Compound & Space group & Case & Theory & Result \\
\hline
NiCo2SiGe & P-6m2 & - & DFT-PBE & lattice constant a 3.790 Å; lattice constant c 4.982 Å; density 7.431 g/cm³; mean distance to the nearest neighbour 2.358 Å; shortest distance from Ge to its first shell of neighbours 2.491 Å; longest distance from Ge to its first shell of neighbours 2.511 Å \\
Li$_{2}$TaNbO$_{6}$ & No. 38 & -1.5% (100) biaxial strain & DFT-PBEsol & energy relative to the unstrained cell 2.742 meV/atom; mean in-plane stress, positive in tension -1.808 GPa \\